Simulation summary

1. YbCd3O4 [Cmmm, No. 65]: r2SCAN O 2p electron count per atom (filled states) 5.2, barycentre of the filled part of the O 2p band referenced to the Fermi energy -5.01 eV
2. La3Pd3Te4 [I-43d]: r2SCAN+rVV10 shortest Pd–Te distance 2.80 angstrom, shortest La–Pd distance 3.07 angstrom
3. Mn2TiSe4 [Cm, No. 8]: r2SCAN shortest Ti–Se distance 2.48 angstrom, shortest Mn–Se distance 2.58 angstrom
4. Ba6BiSe4 [Cmcm, No. 63]: r2SCAN+rVV10 total spin magnetic moment with spin-orbit coupling 0.95 μB per formula unit
5. V6CrGe [Amm2, No. 38]: r2SCAN ΔHf -0.14 eV/atom
6. KNaCuSi4O10 [P-1]: HSE06 calculated smallest direct band-gap energy Eg,dir 5.01 eV
7. Ti3GaC [Pmmm, No. 47]: r2SCAN ε1 at 633 nm 5.3, imaginary dielectric function ε2(633 nm) 22
8. LaNi4Cu8 [I4/mmm, No. 139]: r2SCAN ε1 at 633 nm -3.4, imaginary dielectric function ε2(633 nm) 19
9. Ba2FeAs2 [Ibam, No. 72]: HSE06 calculated smallest direct band-gap energy Eg,dir 0.46 eV
10. Sr3Mg4Pd4 [Immm]: r2SCAN ε2^inter(0.5 eV) 70, ε2^inter(0.75 eV) 38, ε2^inter(1 eV) 37, ε2^inter(1.25 eV) 28, ε2^inter(1.5 eV) 18, ε2^inter(2 eV) 10
11. CaCu2ZnSi [Imm2]: r2SCAN ε1 at 633 nm -3.6, imaginary dielectric function ε2(633 nm) 17
12. NiAsP [P21/c, No. 14]: r2SCAN shortest Ni–P distance 2.24 angstrom, shortest As–P distance 2.33 angstrom